Simulation summary

WNbSrBaO₆ [No. 216] by HSE06 -> calculated least direct gap 0.88 eV
cesium niobium molybdenum oxide (CsNbMoO₆) [No. 143] by r²SCAN -> electron effective mass 7.80 electron masses
gallium germanide (Ga₃Ge) [No. 123] by r²SCAN (remark: elastically unstable) -> elastic constant (C11) 84.2 GPa, elastic constant (C12) 29.7 GPa, elastic constant (C13) 55.5 GPa, elastic constant (C33) 94.2 GPa, elastic constant (C44) -12.6 GPa, elastic constant (C66) 1.5 GPa
lanthanum actinium nitride (LaAc₄N₅) [No. 79] by r2SCAN shifted to the HSE06 gap -> calculated onset above band gap 0.33 eV, onset of direct absorption at 10 per μm 2.74 eV, direct absorption at 589 nm 3.6 per μm, efficiency of an ideal solar cell 0.5 μm thick by direct absorption 18.9 %